First-principles data

At the HSE06 hybrid DFT level, orthorhombic O7RaSrTa2 in #71 shows a V/N of 14.8 Å^3/atom. According to r²SCAN+D4, the (001) surface of Nb3S2 in I4/mmm has a work function of 4.11 eV. According to r2SCAN meta-GGA, tetragonal CoO2 in #136 has a formation energy from the elements of -1.12 eV/atom. According to r2SCAN meta-GGA, the (112) surface of LaNiGa3 in I4mm (remark: on the Ni side of (112), next to La and Ni) has an E_FS(H2O dissociation, adjacent fragments, r²SCAN) of -1.56 eV. At the r2SCAN meta-GGA level, orthorhombic CaGdO8Sc4 in #31 shows a calculated density of 5.07 g/cm^3, an energy relative to competing phases of 29 meV/atom, a cohesive energy of 6.85 eV/atom and a density of states at the Fermi level of 0.15 per eV per atom. According to r²SCAN+rVV10, tetragonal Be4CdTe5 in #82 has a calculated density of 5.34 g/cm^3, an energy relative to competing phases of 23 meV/atom and a cohesive energy of 3.39 eV/atom. At the r2SCAN meta-GGA level, KGdCuWO6 in P21 shows a shear modulus of 40 GPa and a Young's modulus of 102 GPa. At the HSE06 hybrid DFT level, monoclinic InNb5Te3 in #8 shows a calculated electronic band gap of 0.00 eV. At the HSE06 hybrid DFT level, monoclinic GaITe in #14 shows a calculated E_g^dir of 2.53 eV. According to r2SCAN meta-GGA, tetragonal Co8Ga4GeSc18Si in #123 has a V/N of 17.8 Å^3/atom. According to r²SCAN+rVV10, Hf3TeSe5 in P31m has a formation energy from the elements of -1.44 eV/atom. At the r²SCAN0 level, monoclinic CaLu5O18Sc5Si in #8 shows a net spin moment of 0.00 μ_B/atom. At the DFT (PBEsol) level, orthorhombic KLa4O4Te3Tl in #65 shows a calculated density of 6.58 g/cm^3 and an energy relative to competing phases of 28 meV/atom. At the r2SCAN meta-GGA level, tetragonal KNi2Si2 in #139 shows a net spin moment of 0.00 μ_B/atom. According to r2SCAN meta-GGA, Hf2Zr6B5AsN4 in P63/mmc has a calculated density of 8.09 g/cm^3, an energy relative to competing phases of 122 meV/atom, a cohesive energy of 6.91 eV/atom and a density of states at the Fermi level of 0.19 per eV per atom. At the r²SCAN+rVV10 level, monoclinic FLaO12Rb2Sb4 in #12 shows a net spin moment of 0.00 μ_B/atom.